Relaxed structures from a DFT study of S on Si's site at the Lomer edge dislocation in Si (Fd-3m)

They can include metastable forms and reference structures, such as a clean host or a free molecule. Learned potentials proposed many of the starting structures, and made any amorphous part.

The defect in the dipole's cell (SSi559, charge +1, net moment 1 μB), relaxed in r2SCAN:
560
Lattice="19.118 -19.3038 -1.9265 19.1181 19.3038 1.9234 0 0 15.3992" pbc="T T T"
Si 19.197 -17.245 -0.001
Si 21.213 -15.862 -0.001
Si 17.387 -15.838 -0.001
Si 15.897 -11.672 0
Si 19.629 -11.734 -0.001
Si 23.469 -11.729 -0.001
Si 12.124 -11.558 -0.001
Si 25.449 -10.366 -0.001
Si 10.195 -10.289 0.001
Si 14.049 -10.292 -0.001
Si 17.787 -10.309 0
Si 21.553 -10.34 -0.001
Si 8.275 -6.469 0.001
Si 12.116 -6.47 0
Si 15.828 -6.305 0
Si 19.54 -6.177 -0.001
Si 23.409 -6.156 -0.001
Si 31.295 -6.052 -0.001
Si 27.369 -6.042 -0.001
Si 10.196 -5.235 0.001
Si 6.492 -5.019 0.001
Si 13.9 -5.02 0
Si 17.581 -4.809 -0.001
Si 21.41 -4.789 -0.001
Si 25.31 -4.739 -0.001
Si 33.347 -4.741 -0.001
Si 29.342 -4.594 -0.001
Si 9.002 -1.242 0
Si 11.383 -1.244 0.001
Si 5.411 -0.762 0.001
Si 14.966 -0.763 0
Si 27.116 -0.839 -0.001
Si 1.542 -0.706 0.001
Si 18.821 -0.703 0
Si 35.907 -0.665 -0.002
Si 22.68 -0.569 -0.001
Si 31.963 -0.552 -0.002
Si 18.851 -18.589 1.925
Si 17.579 -14.481 1.924
Si 21.393 -14.492 1.924
Si 19.531 -13.102 1.924
Si 23.394 -13.131 1.924
Si 15.829 -12.984 1.925
Si 10.194 -9.01 1.926
Si 14.05 -9.007 1.924
Si 17.789 -8.972 1.924
Si 21.555 -8.947 1.922
Si 25.453 -8.931 1.924
Si 29.318 -8.93 1.925
Si 8.264 -7.743 1.926
Si 12.127 -7.745 1.926
Si 15.895 -7.619 1.924
Si 23.475 -7.562 1.922
Si 19.635 -7.548 1.922
Si 27.383 -7.486 1.925
Si 10.196 -3.99 1.926
Si 6.585 -3.719 1.926
Si 13.807 -3.72 1.926
Si 17.393 -3.453 1.924
Si 21.249 -3.382 1.896
Si 25.21 -3.339 1.921
Si 33.48 -3.346 1.926
Si 8.507 -2.475 1.925
Si 11.885 -2.475 1.926
Si 4.989 -2.095 1.926
Si 15.402 -2.094 1.925
Si 19.2 -2.038 1.922
Si 23.117 -1.959 1.912
Si 35.578 -2.019 1.924
Si 31.589 -1.903 1.931
Si 7.935 1.897 1.925
Si 12.437 1.897 1.926
Si 3.936 2.025 1.926
Si 16.426 2.028 1.928
Si 20.259 2.073 1.938
Si 34.517 2.102 1.922
Si 27.61 2.428 1.915
Si 31.003 2.488 1.928
Si 10.185 3.113 1.925
Si 6.04 3.346 1.925
Si 14.326 3.348 1.926
Si 18.254 3.454 1.928
Si 22.012 3.542 1.94
Si 25.707 3.71 1.893
Si 32.926 3.732 1.925
Si 29.285 3.973 1.916
Si 8.256 7.485 1.925
Si 12.128 7.483 1.926
Si 16.032 7.574 1.927
Si 19.865 7.586 1.931
Si 23.61 7.636 1.927
Si 27.379 7.753 1.926
Si 10.194 8.926 1.925
Si 14.055 8.934 1.926
Si 17.943 8.971 1.928
Si 21.719 8.995 1.925
Si 25.457 9.018 1.925
Si 23.683 12.998 1.925
Si 16.118 13.138 1.926
Si 19.98 13.113 1.925
Si 18.117 14.501 1.925
Si 21.931 14.492 1.925
Si 29.392 -3.184 1.966
Si 27.19 -2.006 1.988
Si 23.979 2.225 1.971
Si 19.199 -17.245 3.849
Si 21.215 -15.862 3.849
Si 17.392 -15.837 3.849
Si 19.629 -11.733 3.848
Si 23.468 -11.729 3.848
Si 12.122 -11.561 3.846
Si 25.449 -10.366 3.849
Si 14.047 -10.294 3.848
Si 17.787 -10.309 3.849
Si 21.553 -10.338 3.848
Si 15.829 -6.306 3.849
Si 19.548 -6.166 3.837
Si 23.404 -6.157 3.845
Si 17.581 -4.809 3.848
Si 21.418 -4.769 3.832
Si 25.3 -4.739 3.849
Si 9.002 -1.241 3.85
Si 14.971 -0.763 3.85
Si 35.907 -0.664 3.848
Si 26.697 -0.56 3.829
Si 12.836 0.548 3.85
Si 16.774 0.674 3.85
Si 24.527 0.756 3.807
Si 34.101 0.77 3.849
Si 30.515 1.246 3.849
Si 25.595 5.008 3.839
Si 33.019 5.031 3.85
Si 29.303 5.227 3.84
Si 23.677 6.315 3.845
Si 27.383 6.462 3.84
Si 31.225 6.466 3.843
Si 23.614 11.687 3.85
Si 22.121 15.847 3.85
Si 20.313 17.255 3.85
Si 15.897 -11.672 3.85
Si 8.275 -6.47 3.851
Si 12.115 -6.472 3.852
Si 31.303 -6.065 3.865
Si 27.364 -6.043 3.852
Si 10.196 -5.236 3.85
Si 6.493 -5.02 3.851
Si 13.899 -5.022 3.851
Si 33.346 -4.742 3.852
Si 29.353 -4.621 3.878
Si 11.383 -1.244 3.851
Si 5.411 -0.762 3.851
Si 1.541 -0.706 3.851
Si 18.84 -0.702 3.85
Si 22.712 -0.658 3.856
Si 31.971 -0.545 3.851
Si 7.544 0.547 3.85
Si 3.604 0.672 3.851
Si 20.645 0.722 3.852
Si 28.133 1.239 3.857
Si 10.189 4.573 3.851
Si 6.167 4.744 3.85
Si 14.209 4.744 3.852
Si 18.096 4.819 3.856
Si 21.896 4.86 3.88
Si 8.228 6.038 3.85
Si 12.149 6.037 3.851
Si 16.098 6.174 3.853
Si 19.946 6.224 3.86
Si 21.724 10.327 3.851
Si 25.458 10.299 3.85
Si 14.064 10.365 3.852
Si 17.954 10.356 3.854
Si 16.038 11.739 3.852
Si 19.879 11.747 3.851
Si 12.14 11.811 3.854
Si 18.299 15.87 3.851
Si 18.851 -18.588 5.774
Si 17.581 -14.48 5.774
Si 21.394 -14.491 5.774
Si 19.533 -13.1 5.774
Si 23.394 -13.131 5.773
Si 15.831 -12.984 5.776
Si 10.19 -9.02 5.775
Si 14.048 -9.011 5.774
Si 17.792 -8.967 5.77
Si 21.553 -8.946 5.772
Si 25.449 -8.931 5.774
Si 29.316 -8.93 5.776
Si 12.122 -7.751 5.774
Si 8.264 -7.746 5.775
Si 15.893 -7.62 5.774
Si 23.472 -7.561 5.772
Si 19.638 -7.54 5.766
Si 27.378 -7.487 5.776
Si 10.194 -3.99 5.775
Si 6.584 -3.718 5.775
Si 13.804 -3.72 5.775
Si 17.388 -3.454 5.773
Si 21.219 -3.423 5.773
Si 25.17 -3.341 5.773
Si 33.47 -3.341 5.774
Si 29.328 -3.119 5.773
Si 8.506 -2.475 5.775
Si 11.883 -2.476 5.775
Si 4.987 -2.095 5.776
Si 15.399 -2.095 5.774
Si 19.197 -2.047 5.774
Si 23.065 -2.015 5.777
Si 35.573 -2.017 5.773
Si 27.063 -1.899 5.772
Si 31.575 -1.895 5.775
Si 7.936 1.897 5.775
Si 12.443 1.897 5.775
Si 3.937 2.025 5.776
Si 16.443 2.025 5.776
Si 20.301 2.062 5.778
Si 24.104 2.11 5.753
Si 34.524 2.104 5.773
Si 27.625 2.475 5.776
Si 31.006 2.482 5.775
Si 10.189 3.112 5.775
Si 6.042 3.346 5.775
Si 14.337 3.345 5.776
Si 18.282 3.442 5.776
Si 22.109 3.467 5.774
Si 25.706 3.722 5.772
Si 32.928 3.728 5.774
Si 29.313 3.991 5.773
Si 8.256 7.485 5.775
Si 12.129 7.483 5.776
Si 16.034 7.573 5.778
Si 19.869 7.58 5.784
Si 23.615 7.627 5.773
Si 27.374 7.739 5.768
Si 10.194 8.925 5.777
Si 14.056 8.933 5.778
Si 17.947 8.968 5.78
Si 21.724 8.988 5.774
Si 25.458 9.013 5.773
Si 29.308 9.006 5.769
Si 23.683 12.998 5.775
Si 16.118 13.139 5.777
Si 19.981 13.113 5.776
Si 18.117 14.501 5.776
Si 21.931 14.492 5.775
Si 19.2 -17.245 7.699
Si 21.215 -15.862 7.699
Si 17.392 -15.836 7.699
Si 15.901 -11.666 7.699
Si 19.629 -11.732 7.699
Si 23.467 -11.728 7.698
Si 12.123 -11.56 7.704
Si 25.447 -10.366 7.698
Si 14.048 -10.293 7.702
Si 17.792 -10.301 7.699
Si 21.552 -10.337 7.699
Si 8.274 -6.47 7.699
Si 12.114 -6.472 7.698
Si 15.826 -6.307 7.699
Si 19.534 -6.182 7.699
Si 23.399 -6.161 7.698
Si 27.356 -6.035 7.698
Si 31.283 -6.04 7.698
Si 10.195 -5.236 7.7
Si 6.492 -5.02 7.7
Si 13.897 -5.022 7.699
Si 17.578 -4.81 7.699
Si 21.4 -4.796 7.699
Si 25.294 -4.739 7.698
Si 33.34 -4.738 7.699
Si 29.32 -4.576 7.698
Si 9.002 -1.242 7.7
Si 11.384 -1.243 7.7
Si 5.41 -0.762 7.701
Si 14.972 -0.762 7.699
Si 1.541 -0.706 7.701
Si 18.844 -0.704 7.699
Si 22.722 -0.659 7.699
Si 35.907 -0.663 7.698
Si 26.671 -0.546 7.699
Si 31.967 -0.543 7.698
Si 7.544 0.547 7.7
Si 12.838 0.547 7.7
Si 3.604 0.672 7.701
Si 16.779 0.672 7.699
Si 20.655 0.715 7.699
Si 24.532 0.767 7.699
Si 34.1 0.77 7.698
Si 28.127 1.242 7.698
Si 30.51 1.246 7.699
Si 10.19 4.573 7.7
Si 6.167 4.744 7.7
Si 14.214 4.742 7.7
Si 18.108 4.812 7.699
Si 21.927 4.824 7.699
Si 25.607 5.024 7.699
Si 33.021 5.03 7.699
Si 29.313 5.238 7.699
Si 8.229 6.037 7.7
Si 12.152 6.035 7.7
Si 16.106 6.168 7.699
Si 19.971 6.201 7.7
Si 23.681 6.314 7.699
Si 27.392 6.471 7.699
Si 31.234 6.474 7.698
Si 21.728 10.323 7.699
Si 25.459 10.296 7.699
Si 14.066 10.36 7.706
Si 17.953 10.359 7.701
Si 16.036 11.739 7.702
Si 19.882 11.745 7.7
Si 23.616 11.684 7.699
Si 12.144 11.803 7.711
Si 22.119 15.848 7.699
Si 18.295 15.872 7.7
Si 20.31 17.255 7.699
Si 18.851 -18.589 9.624
Si 17.579 -14.481 9.624
Si 21.393 -14.491 9.624
Si 19.531 -13.1 9.624
Si 23.394 -13.131 9.623
Si 15.83 -12.982 9.623
Si 10.195 -9.01 9.624
Si 14.051 -9.007 9.625
Si 17.793 -8.967 9.629
Si 21.554 -8.946 9.625
Si 25.45 -8.931 9.623
Si 29.316 -8.931 9.621
Si 8.264 -7.743 9.625
Si 12.127 -7.744 9.624
Si 15.895 -7.618 9.625
Si 23.472 -7.561 9.625
Si 19.639 -7.54 9.632
Si 27.379 -7.487 9.621
Si 10.194 -3.99 9.624
Si 6.584 -3.719 9.625
Si 13.804 -3.721 9.624
Si 17.388 -3.454 9.624
Si 21.219 -3.423 9.625
Si 25.17 -3.341 9.624
Si 33.47 -3.342 9.623
Si 29.328 -3.119 9.624
Si 8.506 -2.475 9.624
Si 11.883 -2.476 9.625
Si 4.987 -2.095 9.625
Si 15.399 -2.096 9.623
Si 19.197 -2.047 9.624
Si 23.065 -2.015 9.621
Si 35.573 -2.017 9.622
Si 27.063 -1.899 9.625
Si 31.575 -1.895 9.622
Si 7.936 1.897 9.625
Si 12.443 1.897 9.624
Si 3.937 2.025 9.625
Si 16.443 2.025 9.623
Si 20.3 2.063 9.62
Si 24.104 2.11 9.645
Si 34.524 2.104 9.622
Si 27.625 2.475 9.621
Si 31.006 2.481 9.623
Si 10.189 3.112 9.625
Si 6.042 3.346 9.625
Si 14.337 3.345 9.624
Si 18.282 3.442 9.623
Si 22.109 3.467 9.625
Si 25.706 3.722 9.625
Si 32.928 3.728 9.623
Si 29.313 3.991 9.624
Si 8.255 7.484 9.625
Si 12.129 7.481 9.624
Si 16.038 7.568 9.623
Si 19.87 7.58 9.615
Si 23.616 7.626 9.624
Si 27.374 7.739 9.629
Si 10.193 8.923 9.624
Si 14.062 8.924 9.624
Si 17.948 8.967 9.62
Si 21.724 8.988 9.624
Si 25.458 9.013 9.624
Si 29.308 9.006 9.627
Si 23.682 12.998 9.623
Si 16.113 13.141 9.625
Si 19.979 13.113 9.624
Si 18.114 14.501 9.624
Si 21.93 14.492 9.624
Si 19.197 -17.245 11.549
Si 21.213 -15.862 11.548
Si 17.387 -15.838 11.549
Si 15.897 -11.672 11.549
Si 19.629 -11.733 11.549
Si 23.468 -11.729 11.548
Si 25.448 -10.366 11.548
Si 10.195 -10.289 11.549
Si 14.049 -10.292 11.55
Si 17.787 -10.309 11.55
Si 21.553 -10.338 11.549
Si 8.275 -6.469 11.55
Si 12.116 -6.47 11.549
Si 31.303 -6.066 11.532
Si 27.364 -6.043 11.545
Si 10.196 -5.235 11.55
Si 6.492 -5.019 11.55
Si 13.9 -5.02 11.55
Si 25.3 -4.739 11.548
Si 33.347 -4.743 11.544
Si 29.353 -4.621 11.519
Si 9.002 -1.242 11.549
Si 11.383 -1.244 11.55
Si 14.97 -0.763 11.548
Si 18.84 -0.703 11.548
Si 22.712 -0.658 11.542
Si 35.908 -0.664 11.547
Si 31.971 -0.545 11.546
Si 7.544 0.547 11.55
Si 12.836 0.548 11.549
Si 16.774 0.674 11.548
Si 20.645 0.722 11.546
Si 34.101 0.77 11.546
Si 28.133 1.239 11.54
Si 30.514 1.246 11.549
Si 10.188 4.573 11.549
Si 6.166 4.744 11.55
Si 14.209 4.743 11.548
Si 18.097 4.817 11.544
Si 21.896 4.86 11.519
Si 33.021 5.032 11.546
Si 8.227 6.037 11.55
Si 12.149 6.036 11.549
Si 16.099 6.171 11.549
Si 19.947 6.224 11.54
Si 21.725 10.327 11.546
Si 25.458 10.299 11.547
Si 14.066 10.36 11.543
Si 17.955 10.356 11.546
Si 16.038 11.737 11.547
Si 19.879 11.747 11.548
Si 23.615 11.687 11.548
Si 12.144 11.803 11.539
Si 22.119 15.848 11.549
Si 18.295 15.871 11.549
Si 20.31 17.255 11.549
Si 12.124 -11.557 11.551
Si 15.83 -6.305 11.55
Si 19.548 -6.166 11.561
Si 23.404 -6.157 11.551
Si 17.582 -4.808 11.55
Si 21.418 -4.769 11.565
Si 5.411 -0.762 11.55
Si 1.542 -0.706 11.55
Si 26.697 -0.56 11.568
Si 3.604 0.672 11.55
Si 24.527 0.756 11.591
Si 25.596 5.008 11.558
Si 29.304 5.227 11.557
Si 23.678 6.315 11.553
Si 27.383 6.462 11.558
Si 31.226 6.467 11.553
Si 29.392 -3.184 13.431
Si 27.19 -2.006 13.409
Si 23.979 2.225 13.427
Si 18.85 -18.59 13.474
Si 17.578 -14.482 13.474
Si 21.393 -14.492 13.473
Si 19.531 -13.102 13.474
Si 23.394 -13.131 13.473
Si 15.829 -12.985 13.474
Si 10.194 -9.01 13.475
Si 14.05 -9.007 13.474
Si 17.789 -8.972 13.475
Si 21.555 -8.947 13.474
Si 25.453 -8.931 13.473
Si 29.318 -8.931 13.472
Si 8.264 -7.743 13.475
Si 12.126 -7.745 13.474
Si 15.895 -7.618 13.475
Si 23.475 -7.562 13.474
Si 19.635 -7.548 13.476
Si 27.383 -7.487 13.472
Si 10.196 -3.99 13.475
Si 6.585 -3.719 13.475
Si 13.807 -3.719 13.474
Si 17.394 -3.453 13.475
Si 21.249 -3.382 13.502
Si 25.21 -3.339 13.476
Si 33.481 -3.347 13.471
Si 8.507 -2.475 13.474
Si 11.885 -2.475 13.475
Si 4.988 -2.095 13.475
Si 15.403 -2.093 13.474
Si 19.2 -2.038 13.476
Si 23.117 -1.959 13.486
Si 35.578 -2.019 13.472
Si 31.589 -1.904 13.466
Si 7.934 1.897 13.475
Si 12.437 1.896 13.474
Si 3.936 2.025 13.475
Si 16.426 2.027 13.471
Si 20.259 2.072 13.461
Si 34.518 2.102 13.473
Si 27.61 2.428 13.482
Si 31.003 2.489 13.469
Si 10.185 3.112 13.474
Si 6.04 3.346 13.475
Si 14.326 3.348 13.474
Si 18.254 3.453 13.472
Si 22.012 3.542 13.459
Si 25.707 3.711 13.505
Si 32.927 3.733 13.47
Si 29.285 3.973 13.481
Si 8.256 7.485 13.474
Si 12.128 7.483 13.474
Si 16.032 7.574 13.473
Si 19.865 7.585 13.468
Si 23.61 7.636 13.471
Si 27.379 7.753 13.472
Si 10.193 8.925 13.473
Si 14.055 8.934 13.472
Si 17.943 8.971 13.472
Si 21.719 8.995 13.473
Si 25.457 9.018 13.473
Si 23.683 12.998 13.473
Si 16.119 13.137 13.472
Si 19.98 13.113 13.473
Si 18.117 14.501 13.473
Si 21.931 14.492 13.474
Si 7.544 0.547 15.4
Si 12.833 0.549 15.4
Si 3.604 0.671 15.4
Si 16.763 0.681 15.399
Si 20.598 0.751 15.399
Si 34.097 0.764 15.397
S 24.233 1.062 15.398
Si 28.149 1.197 15.398
Si 30.533 1.259 15.398
Si 10.188 4.573 15.399
Si 6.166 4.744 15.399
Si 14.207 4.744 15.4
Si 18.092 4.821 15.399
Si 21.888 4.874 15.399
Si 25.604 5.049 15.398
Si 33.019 5.03 15.398
Si 29.306 5.23 15.398
Si 8.227 6.038 15.399
Si 12.148 6.038 15.399
Si 16.094 6.176 15.399
Si 19.939 6.233 15.399
Si 23.671 6.329 15.398
Si 27.398 6.484 15.398
Si 31.228 6.469 15.398
Si 21.724 10.328 15.399
Si 25.457 10.3 15.399
Si 14.063 10.365 15.399
Si 17.954 10.356 15.399
Si 16.037 11.739 15.399
Si 19.879 11.748 15.399
Si 23.614 11.687 15.398
Si 12.14 11.81 15.397
Si 22.121 15.847 15.399
Si 18.299 15.87 15.399
Si 20.313 17.254 15.399
